Crystal & Symmetry & Case & Theory & Remark & Result \\
\hline
ZrTi$_{3}$Fe$_{4}$ & #123 & neutral hydrogen interstitial, 32-site supercell & DFT (r2SCAN) & - & density of states within about 0.4 eV of the Fermi energy 0.468 states/eV per atom; spin polarisation of the electronic states near the Fermi level 31.59 %; total spin magnetic moment of the cell 2.181 μ_B; highest spin moment of any atom 0.961 μ_B \\
Ba$_{3}$Zn$_{2}$Ge$_{4}$(110) & #12 & 8.2 Å thin film & hybrid DFT (HSE06) & doubtful: it includes the strain energy of another functional's geometry & γ$_{surf}$ 0.66 J m⁻² \\
Y$_{2}$Rh$_{3}$Ge & #166 & lanthanum at the yttrium position, 1-in-8 replacement & r²SCAN+SOC & - & density of states within about 0.4 eV of the Fermi energy 0.499 states/eV per atom \\
MgSc$_{2}$Fe(110) & #123 & 8.8 Å thin film & r²SCAN+rVV10 & - & vacuum work function 3.77 eV \\